Simulation summary

[PBEsol] bare W(110), band of the C-C stretch of C bonded to three C and Ru (mixed with the antisymmetric deformation of CH3 bonded to C; one mode per cell) at the reacting site after the step Ru(dmbd)(CO)3 → Ru(dmbd)(CO)2* + CO* (dmbd = 2,3-dimethylbutadiene), 1.1 nm² cell (remark: the product may have lower forms): mean length of the stretching bonds = 1.436 Å
[r2SCAN] additional vanadium atom in the amorphous Si3N4 matrix, in charge state +2, EF = (E_VBM + E_CBM)/2, averaged over the most favourable site per cell (remark: not checked against measurements; a learned potential made the glass; the guest binds to a flaw of the glass in some cells): solution energy (against bulk V) = 0.92 eV, solution energy (against a free V atom) = -3.73 eV
[PBEsol ΔSCF on r²SCAN+rVV10 geometries] GaN(0001) with three OH and one H2O per four outermost Ga atoms, one on each, surface O atom (bonded to 2 H and Ga; donating 2 H bonds to O; level with the adsorbate-free surface's top heavy atom) beside reacted hexafluoroacetylacetone (enol) (split into C5HF6O2 (with no bond to the surface) and H (on O)), surface coverage 0.95 nm⁻² (remark: its lab check passed, but had no case like this; the slab has an unscreened polarization field; the surface is metastable, as it has a lower form; the slab's own field lowers the top's lines by roughly 0.2 eV against the substrate's; other products may be lower): core-level O 1s binding energy (from the vacuum level of the adsorbate-free surface, calibrated to one measured line) = 537.45 eV
[ωB97M-V/SMD//B3LYP-D4 with 12 explicit outer waters] aqueous [Co(C10H12N2O8)]⁻, octahedral, singlet, ligand bound by 2 amine N and 4 carboxyl O; ligand, in any protonation state: ethylenediaminetetraacetate: total intrinsic atomic orbital charge on the outer waters = -0.50 e